| formula | space group | case | functional | result |
|---|---|---|---|---|
| Ta3Os | Pm-3n | spin-orbit: if heavy | the Boltzmann equation for a metal (on r2SCAN's electron-phonon coupling, with PBEsol's spin-orbit correction) | phonon contribution to the electrical resistivity at 300 K at the r2SCAN level, with any spin-orbit coupling (SOC) correction included 25.77 μΩ-cm; phonon-limited resistivity at 300 K along the most conductive direction (r2SCAN, with any spin-orbit correction) 25.77 μΩ-cm; resistivity along the most resistive direction divided by that along the least resistive (r²SCAN, any spin-orbit correction included) 1.00; conduction-electron mean free path at 300 K calculated with r2SCAN plus any correction for spin-orbit interaction 5.0 nm; r2SCAN Drude scattering time τ of electrons at 300 K, including any SOC correction 9.9 fs; electrical resistivity of a square nanowire 8 nm wide at 300 K (r2SCAN, with any SOC correction) 35.5 μΩ-cm |
| Sc3SnN | Pm-3m | spin-orbit: if heavy | the Boltzmann equation for a metal (on r2SCAN's electron-phonon coupling, with PBEsol's spin-orbit correction) | phonon contribution to the electrical resistivity at 300 K at the r2SCAN level, with any spin-orbit coupling (SOC) correction included 31.44 μΩ-cm; phonon-limited resistivity at 300 K along the most conductive direction (r2SCAN, with any spin-orbit correction) 31.44 μΩ-cm; resistivity along the most resistive direction divided by that along the least resistive (r²SCAN, any spin-orbit correction included) 1.00; conduction-electron mean free path at 300 K calculated with r2SCAN plus any correction for spin-orbit interaction 4.7 nm; r2SCAN Drude scattering time τ of electrons at 300 K, including any SOC correction 11.1 fs; electrical resistivity of a square nanowire 8 nm wide at 300 K (r2SCAN, with any SOC correction) 52.1 μΩ-cm |
| TiNbAlB6 | P-6m2 | spin-orbit: if heavy | phonons alone in r2SCAN, at 300 K | phonon contribution to the electrical resistivity at 300 K at the r2SCAN level, with any spin-orbit coupling (SOC) correction included 14.73 μΩ-cm; conduction-electron mean free path at 300 K calculated with r2SCAN plus any correction for spin-orbit interaction 13.2 nm |
| ZrCuSiAs | P4/nmm | spin-orbit: if heavy | phonons alone in r2SCAN, at 300 K | phonon contribution to the electrical resistivity at 300 K at the r2SCAN level, with any spin-orbit coupling (SOC) correction included 17.77 μΩ-cm; conduction-electron mean free path at 300 K calculated with r2SCAN plus any correction for spin-orbit interaction 18.5 nm |